| formula | system | method | remark | result |
|---|---|---|---|---|
| D023 Al3Zr(114) / 7.7 F atoms per nm² / D023 Al3Zr(114) junction | bottom layer named first, in-plane close-packed rows parallel, upper lead aligned with lower lead | r²SCAN | this method missed its lab check; an idealized interface; the parted faces rebuild | work of separation (at the weakest cut) 1.57 J/m² |
| amorphous indium gallium zinc oxide with an atomic ratio of In:Ga:Zn = 10:1:1 | In atom (bonded to 6 O at 2.12 to 2.44 Å), defect-free, melt-quenched sample 2 | LAK on r2SCAN geometries | such values missed their lab check, which had only other elements; a learned potential made the glass | quadrupole coupling C_Q of ¹¹⁵In 169 MHz |